Simulation summary

- BiZnO2F (P4mm): r2SCAN + SOC undoped Seebeck coefficient (a, 900 K) -175 μV/K, undoped Seebeck coefficient (c, 900 K) -827 μV/K
- Y3AlS6 (yttrium aluminum sulfide) (#36): DFT (r2SCAN) (remark: signs depend on the cell's orientation) ions' part of the Pockels coefficient (r33) 1.18 pm/V, ions' part of the Pockels coefficient (r23) -0.81 pm/V, ions' part of the Pockels coefficient (r42) -0.30 pm/V, ions' part of the Pockels coefficient (r13) -0.29 pm/V, ions' part of the Pockels coefficient (r51) -0.27 pm/V